r2SCAN+rVV10 predicts that Rb2Ra5Pd2Te2 (space group P-3m1) has a net spin moment of 0.0 μ_B/atom.

r²SCAN gives the AgCu2Sc3Se6(10-10) surface (space group P31m) a specific surface energy of 0.6 J/m².

Boltzmann equation in r2SCAN predicts that KGeB3 (space group R-3m) (temperature: 300) has an average lattice thermal conductivity at 300 K from the Boltzmann transport equation with r2SCAN of 26.72 W/(m K), a κ_lat along the lowest-conductivity axis (T = 300 K, r²SCAN) of 15.4 W/(m K), a κ_L,max/κ_L,min at 300 K (r2SCAN, BTE) of 2.10, an average frequency-normalised phonon linewidth at 300 K (Boltzmann transport, r2SCAN) of 0.48 % and a fraction of the phonon thermal conductivity carried by interband tunneling at 300 K (r2SCAN BTE) of 0.62 %.

r²SCAN predicts that YScZrB6 (space group P6mm) (spin-orbit: if heavy) has a logarithmic average phonon frequency ω_log of 46.0 meV, a clean-limit λ_L (r2SCAN, SOC-corrected where applicable) of 47 nm, a r2SCAN superconducting coherence length in the clean limit, including any spin-orbit correction of 6391 nm and a λ⟨ω²⟩ (r2SCAN, with any SOC correction) of 1005 meV².

r2SCAN+rVV10 predicts that MgGa(BO3)(CO3) (space group P2/c) has a net spin moment of 0.0 μ_B/atom.

HSE06 gives LaSmO2Te (space group I4mm) a density ρ of 6.99 g/cm3 and a signed distance to the hull of all other phases (positive above) of 7 meV atom⁻¹.

r²SCAN gives Au4Cd3Zn (space group Pmma) a theoretical bandgap energy of 0.0 eV.

r²SCAN gives V5Si3B (space group P63/mcm) a phonon-limited resistivity at 300 K along the most conductive direction (r2SCAN, with any spin-orbit correction) of 33.96 μΩ·cm.

r²SCAN gives the (100) surface of Sc3TcC4 (space group Immm) an E_vac − E_F of 3.3 eV.

r²SCAN gives Cs2Cu3SnF12 (space group P21/c) a density ρ of 4.52 g/cm3, a signed distance to the hull of all other phases (positive above) of -2 meV atom⁻¹ and a crystal binding energy relative to isolated atoms of 3.92 eV atom⁻¹.

r²SCAN predicts that ZrGe2O6 (space group P-31m) (temperature: 300) has a max. principal κ_L (300 K, BTE, r2SCAN) of 17.77 W/(m K), an isotopically pure average lattice thermal conductivity at 300 K (r2SCAN, BTE) of 17.58 W/(m K), a relative weight of four-phonon processes in the scattering of heat-conducting phonons at 300 K (r2SCAN Boltzmann transport) of 2.0 %, a Λ_50 at 300 K (phonon BTE, r2SCAN) of 54.0 nm, a κ_L along a at 300 K (BTE, r2SCAN) of 17.77 W/(m K) and a r2SCAN lattice thermal conductivity κ_L in the b direction at 300 K from the phonon Boltzmann equation of 17.77 W/(m K).

HSE06 gives InGa7O12 (space group P-1) an enthalpy of formation of -1.9 eV atom⁻¹.